tetragonal Fe4CoNi3 (P4/mmm) was studied in DFT (r2SCAN), where its density equals 8.44 g/cm³, its energy above competing phases equals 63 meV/atom, its cohesive energy equals 4.74 eV/atom and its states at Fermi level equals 0.81 per eV per atom.

MgOs2O6 (P42/mnm) was studied in DFT (r2SCAN), where its density equals 8.55 g/cm³, its energy above competing phases equals -74 meV/atom and its cohesive energy equals 5.47 eV/atom.